compound	space group	system	functional	result
Ti2WIn	P4/mmm, No. 123	neutral W-on-Ti antisite defect, 32 atoms/cell	HSE12	N(E) within ~0.4 eV of E_F 0.385 states/eV per atom
Zr5TaAsN5	P1, No. 1	pair in the far arrangement	DFT (PBEsol)	N(E) within ~0.4 eV of E_F 0.364 states/eV per atom
AgAl2Te4	P-42m, No. 111	-	optB88-vdW	N(E) within ~0.4 eV of E_F 0.419 states/eV per atom
Zr4O	Pm-3m, No. 221	O-site C, 1/7 substitution	DFT (PBEsol)	N(E) within ~0.4 eV of E_F 0.814 states/eV per atom
Sr2Cu4AsSb3	P-4m2	-	DFT (PBEsol)	N(E) within ~0.4 eV of E_F 0.297 states/eV per atom
ScCu9In2	C2/m, No. 12	neutral Cu-on-In antisite defect, 36 atoms/cell	DFT (PBEsol)	N(E) within ~0.4 eV of E_F 0.475 states/eV per atom
LaY2Cu2Al7	C2/m, No. 12	neutral La-on-Al antisite defect (6-fold site), 36 atoms/cell	SG4	N(E) within ~0.4 eV of E_F 0.453 states/eV per atom
δ-Pd2Al3	P-3m1	Cu substituting for Al (11-fold site), 16.7% Cu	mBEEF	N(E) within ~0.4 eV of E_F 0.341 states/eV per atom
FeSi2	P4/mmm	Mo substituting for Si, 1 in 16	HSE06 hybrid DFT	N(E) within ~0.4 eV of E_F 0.215 states/eV per atom
CrIrPt2	P4/mmm, No. 123	Pt-site Zn, 1/16 substitution	GAM	N(E) within ~0.4 eV of E_F 1.080 states/eV per atom; electron spin polarization in an energy window around E_F 49.42 %; net spin magnetic moment per cell 19.34 Bohr magnetons; largest single-site spin moment (m_max) 2.829 Bohr magnetons
WRhPt14	P4/mmm	neutral Pt vacancy (site 2 of 5), 32-atom cell	HISS	N(E) within ~0.4 eV of E_F 0.809 states/eV per atom
Au2Ag8Zn	C2/m, No. 12	-	r2SCAN meta-GGA	N(E) within ~0.4 eV of E_F 0.254 states/eV per atom